Simulation summary

| compound | symmetry | method | remark | E_form [eV/atom] |
|---|---|---|---|---|
| GaB3N2P2 | Pmm2 | MACE-MPA-0 (machine-learned potential) | doubtful: it includes the strain energy of another functional's geometry | -0.05 |
| Pb2TiVO6 | P4/mmm | PBE+rVV10L | doubtful: it includes the strain energy of another functional's geometry | -2.15 |